[TASK] SSeV (space group #186) (remark: not the ground state; doubtful): mean density of states in a window of roughly ±0.2 eV centred on EF = 0.792 states/eV per atom
[MS1] AsBiSc2 (space group #123): mean density of states in a window of roughly ±0.2 eV centred on EF = 0.120 states/eV per atom